crystal & case & functional & remark & mean absolute ¹¹⁵In quadrupolar coupling constant C_Q over all sites [MHz] & ¹¹⁵In QCC C_Q (mean magnitude over the 11 atoms with an oxygen coordination number of 5) [MHz] & ¹¹⁵In QCC C_Q (mean magnitude over the 13 atoms with an oxygen coordination number of 6) [MHz] \\
\hline
InGaZnO$_4$ in a low-density amorphous state at 5.53 g/cm³ & 24 In atoms, defect-free, melt-quenched sample 1 & r2SCAN with semicore states & such values missed their lab check, which had only other elements; a learned potential made the glass & 224 & 246 & 206 \\